Calculated properties

HSE gives an O vacancy with 2 N in place of 2 O beside it near the interface of orthorhombic HfO2(100) on amorphous SiO2 (0.7 Å into the orthorhombic HfO2 from interface 1) (remark: one site in one model; a metastable level; the defect moves or rebonds away from this site; includes a wider rearrangement of the stack; this method missed its lab check) an E_t − E_V (0/-1, o-HfO2) of 5.66 eV and an E_t − E_V (-1/-2, o-HfO2) of 5.18 eV. rev-vdW-DF2 predicts that the reaction (CH3)2NNH2* → N(CH3)2* + NH2* on Mo(110) precovered with 1.1 PhMe per nm² (slab area 1.75 × 10⁻¹⁴ cm² per cell) (remark: this method missed its lab check on clean surfaces' barriers; any barrier to entering the layer is left out) has an energy of the activated complex relative to the reactant in the gas phase of -1.22 eV. optB88-vdW on rev-vdW-DF2 geometries gives an ordered monolayer of the alkyne C14H26 (C-H* + R-C≡CH → C-CH=CHR*, R = dodecyl) on diamond(111):H at full coverage (one H per topmost C atom) (5.21 × 10¹⁴ molecules/cm², 2 per cell) (remark: this kind of calculation missed its lab check; such changes were mostly too negative) a ΔWF upon coating (vacuum-level offset, band bending not included) of -0.39 eV. PBE0-D3(BJ) on r2SCAN+rVV10 geometries predicts that the reaction Ge-Ge + HF → Ge-F + H-Ge of one molecule with one Ge-Ge bond in GeSe glass (one bond selected for low TS energy, r = 2.59 Å, CN(attacked Ge) = 2 Se + 1 Ge, CN(leaving Ge) = 3 Se + 1 Ge, angles to the bond at the leaving atom 107°, 116° and 122°) (remark: a learned potential made the glass) has a theoretical HOMO–LUMO gap at Γ of the initial molecule-free cell of 1.97 eV, a theoretical reactant-state energy gap of the cell at the Gamma point (molecule alongside) of 1.93 eV, a theoretical Γ-point band gap of the cell at the transition state of 1.93 eV and a theoretical Γ-point band gap of the product supercell of 1.95 eV.